Calculated properties

Task: estimate the PBEsol+U result for TlCoF6 [R-3].
Answer: spin polarisation near the Fermi level -100 % and largest spin moment on one atom 3.286 μB